## W4Ni3 (space group Cm)
r²SCAN+rVV10 results
remark: doubtful: it includes the strain energy of another functional's geometry
formation energy: 0.27 eV atom⁻¹

## Ti5MoCu2 (space group I4/mmm)
r²SCAN+SOC results
remark: doubtful: it includes the strain energy of another functional's geometry
formation energy: -0.06 eV atom⁻¹

## Ba₂C₂Cl (space group C2/c, No. 15)
MACE-MPA-0 (machine-learned potential) results
formation energy: -0.88 eV atom⁻¹

## Nb₂Si₂V (space group P4/mbm, No. 127)
r²SCAN+SOC results
formation energy: -0.66 eV atom⁻¹